DFT results

## otherwise H-terminated Si(111), reaction NH3(g) → NH2* + H* (dissociative adsorption) at two neighbouring top atoms (bare Si and bare Si), surface cell area 1.15 nm²
r²SCAN+rVV10 results
remark: not checked against measurements
adsorption energy before reaction (negative if bound): -1.42 eV
energy change on going from the separated reactants to the product: -2.55 eV

## OH-terminated a-SiO<sub>2</sub>, 4.1 OH/nm², etch step (*O)3Si(OH) + HCl(g) → (*O)3SiCl + H2O(g) (HCl replacing OH), Si site with initial Si–O bond lengths of 1.59, 1.61, 1.64 and 1.65 Å, cell area 1.45 nm²
HSE06-D3(BJ)//r²SCAN+rVV10 results
remark: not checked against measurements; one patch of a glass that a learned potential made; one site of one small amorphous model; the surface is metastable, as it has a lower form
adsorption energy before reaction (negative if bound): -0.49 eV
energy of reaction between the separated reactants and the separated products: 0.48 eV
lowest reaction energy found among the sites, separated reactants to separated products: 0.43 eV
reaction energy before product desorption, relative to the separated reactants: 0.25 eV
energy of the desorbed gaseous product relative to its adsorbed state: 0.23 eV